{"formula": "O8Ru3", "sg": "R3, #146", "xc": "r²SCAN", "formation energy per atom [eV atom⁻¹]": -0.8}
{"formula": "Bi2HfMnS6", "sg": "C2/m, #12", "xc": "r²SCAN+rVV10", "formation energy per atom [eV atom⁻¹]": -1.0}
{"formula": "tavorite LVPF", "xc": "r²SCAN+U", "formation energy per atom [eV atom⁻¹]": -2.7}
{"formula": "PtGa2TiO6", "sg": "P2/m", "case": "no spin", "xc": "r²SCAN", "formation energy per atom [eV atom⁻¹]": -1.9}
{"formula": "Ag2BiGeO5", "sg": "P-1, #2", "xc": "r²SCAN+rVV10", "formation energy per atom [eV atom⁻¹]": -1.1}
{"formula": "In2SbTe2", "sg": "C2/m, #12", "xc": "r²SCAN+rVV10", "formation energy per atom [eV atom⁻¹]": -0.3}
{"formula": "Sc6Co8Ir8Si7", "sg": "Fm-3m", "xc": "r²SCAN", "formation energy per atom [eV atom⁻¹]": -0.7}
{"formula": "CoMnN2Sr", "sg": "Cmcm, #63", "xc": "r²SCAN", "formation energy per atom [eV atom⁻¹]": -0.6}